Formula; Symmetry; Case; Method; Remark; ΔH_f [eV/atom]; experimental value
FePdNi2; P4/mmm; -; PET-OMat-S (machine-learned potential); -; -0.1; -
WMoO6; P21/m; P21/m ordering, 0% unlike pairs; DFT-PBE; doubtful: it includes the strain energy of another functional's geometry; -2.0; -
TaTi3C4; P-43m; -; DFT (LDA); -; -0.1; -
CdZnS2; P63mc; -; DFT-PBE; -; -0.7; -
Li2TaNbO6; P4/m; -; DFT-PBE; -; -2.7; -
ScTi6Mo; P-6m2; -; DFT (LDA); -; 0.1; -
YSc2In3N6; Cm; -; DFT-PBE; doubtful: it includes the strain energy of another functional's geometry; -0.9; -
GaNbSe4; P2/m; -; PBE+D2; doubtful: it includes the strain energy of another functional's geometry; -0.5; -
KBBF (KBe2BO3F2); R32; -; revPBE+D3(BJ); doubtful: it includes the strain energy of another functional's geometry; -2.8; -
Al6O; R-3m; -; DFT-PBEsol; -; -0.4; -
Ge5C3; P3m1; -; vdW-DF-cx; doubtful: it includes the strain energy of another functional's geometry; 0.5; -
TiNbVN3; Imm2; -; PET-OMat-S (machine-learned potential); -; -1.2; -
V2MnFe; P4/mmm; -; MACE-MPA-0 (machine-learned potential); -; -0.2; -
InAlO3; R32; -; DFT-PBEsol; doubtful: it includes the strain energy of another functional's geometry; -2.3; -
Mn2ZnCoGe2; P-6m2; -; DFT-r2SCAN; doubtful: it includes the strain energy of another functional's geometry; 0.0; -
ScInGa2O6; P3m1; -; DFT-PBE; doubtful: it includes the strain energy of another functional's geometry; -2.1; -
SrCaZr2O6; P4/mmm; -; LAK; doubtful: it includes the strain energy of another functional's geometry; -3.5; -
Sr2ZrPbO6; Pmm2; -; DFT-PBEsol; -; -2.5; -
In2ScAlO4; P-3m1; -; revPBE; -; -2.2; -
PtCuGa; F-43m; -; DFT-PBEsol; -; -0.1; -
WMoSTe3; P-3m1; -; rev-vdW-DF2; -; -0.3; -
Cu8Sb3As; P4mm; -; DFT-r2SCAN; doubtful: it includes the strain energy of another functional's geometry; 0.0; -
ZrTaTi2Si4; Pmmm; -; DFT-PBEsol; -; -0.5; -
ZrO2 (zirconia); P3121; -; DFT-r2SCAN; doubtful: it includes the strain energy of another functional's geometry; -3.4; ZrO2 (baddeleyite, P21/c): formation enthalpy -258.2 kcal/mol